* bare Ru(0001), reaction HfCpCl3 → C5H4Cl3Hf* + H* (by C-H scission; HfCpCl3 = trichloro(cyclopentadienyl)hafnium) at a full inhibitor layer of acetic acid (bound by AcOH → C2H3O2* + ½ H2; 7.6 per nm²), 1.57 nm² cell, gas at 10 Pa: transition-state theory on rev-vdW-DF2//r²SCAN+rVV10 (remark: not checked against measurements; a surface atom is drawn up, over an unknown barrier; from a constrained structure, not a true saddle; the final products' energy is unknown; the inhibitors move aside, over an unknown barrier; with estimated vibrations) log10 of the site-normalised net rate (s⁻¹) at 150 °C, parallel reactions not considered -75.4, log10 of the site-normalised net rate (s⁻¹) at 250 °C, parallel reactions not considered -61.4, log10 of the site-normalised net rate (s⁻¹) at 350 °C, parallel reactions not considered -51.8
* 4H-SiC (P63mc) with Al on 1.56% of the Si sites (7.6×10²⁰ cm⁻³), periodic array of neutral dopants, site beside 4 C (hexagonal), at the undoped r2SCAN lattice, site symmetry 3m, no spin-orbit coupling: HSE06 on r²SCAN geometries (remark: not checked against measurements; another form is close in energy, and other methods may prefer it) Fermi energy below the valence band edge for jellium doping of the pure host to the same hole density 0.149 eV
* LaNiGa2 [Cmmm], r2SCAN structure, axes a < c < b: PBEsol areal ballistic conductance for transport normal to the (001) plane 0.677 ×10¹⁵ S/m², areal ballistic conductance for transport normal to the (100) plane 0.630 ×10¹⁵ S/m², areal ballistic conductance for transport normal to the (010) plane 0.276 ×10¹⁵ S/m², areal ballistic conductance for transport normal to the (110) plane 0.617 ×10¹⁵ S/m², areal ballistic conductance for transport normal to the (101) plane 0.682 ×10¹⁵ S/m², areal ballistic conductance for transport normal to the (011) plane 0.665 ×10¹⁵ S/m²
* CNH2(a) → CNH(a) + H(a) on the Si-terminated (10-12) face of TaSi2: harmonic transition-state theory on RPBE//rev-vdW-DF2 (remark: the surface itself rearranges) log10 of the rate constant of the forward reaction in s⁻¹ at 200 °C 4.6, log10 of the rate constant of the forward reaction in s⁻¹ at 300 °C 6.2, log10 of the rate constant of the forward reaction in s⁻¹ at 400 °C 7.3, log10(k_rev/s⁻¹) at 300 °C, per site at unit coverages 4.2
* In/P co-substituted anatase TiO2 with 1 In and 1 P on the Ti sublattice per 8 f.u., minimum-energy configuration among those tried, stress σ = 0, SG Cm, ideal anatase axes a ≤ b: PBEsol (remark: not checked against measurements; includes local shifts around the defects) average polar shift of Ti in the a direction 0.000 Å, b component of the average Ti polar displacement 0.021 Å, average c-axis polar displacement of titanium atoms 0.024 Å
* adsorbate-free CoSi2(111) cut to expose an intact Si-Co-Si sandwich layer, surface Si atom (bonded to 3 Co and 2 Si, and to Cl of the adsorbate; level with the adsorbate-free surface's top heavy atom) beside reacted Cl2 (split into 2 × Cl (on Co and Si)), surface coverage 0.91 nm⁻²: RPBE ΔSCF on r²SCAN+rVV10 geometries (remark: its lab check passed, but had no case like this; other products may be lower) binding energy of the Si 2p3/2 photoemission line (zero at the Fermi level, calibrated using one measured line) 99.52 eV, ΔEB(Si 2p3/2) relative to the substrate line 0.03 eV
* near-interface Ge dangling bond backed by three Ge, Al2O3 on Ge(001), 0.5 Å deep in Ge, interface 2, bottom Ge(001)/Al2O3 interface: HSE06 (remark: one site in one model; one charge is only metastable; this method failed its lab check on Si and SiC) defect level (+1/0) above EV of germanium -0.33 eV
* one N atom replacing one O atom in amorphous In-Ga-Zn oxide (In:Ga:Zn atomic ratio 1:1:2), on a threefold-coordinated O site with Ga (1.86, 1.88 Å) and Zn (1.99 Å) neighbors in the pristine host: DD-PBE0 (remark: a learned potential made the glass; not checked against measurements, and a related check on crystals missed; a single hole may be bound too weakly; one site in one model; includes a lasting rearrangement of the glass) (0/+) donor level below the conduction band 2.04 eV, (0/+) donor level above the valence band 1.37 eV